1. Sr3Ta6Si4O26 (P-62m), Al on Si's site, in the growth that favours it most: r2SCAN with HSE06 band edges (remark: further charges may be stable) defect formation energy at mid-gap 0.72 eV
2. SrCaSi (Pnma), interstitial Sr, in the growth that favours it most: r2SCAN with HSE06 band edges (remark: further charges may be stable) defect formation energy at mid-gap 2.18 eV
3. Zr(PO4)F (C2/c, no. 15), niobium replacing zirconium, in the growth that favours it most: r2SCAN with HSE06 band edges defect formation energy at mid-gap 0.12 eV
4. Ba2LaTaO6 (C2/m, no. 12), yttrium replacing barium, in the growth that favours it most: r2SCAN with HSE06 band edges (remark: further charges may be stable) defect formation energy at mid-gap 0.78 eV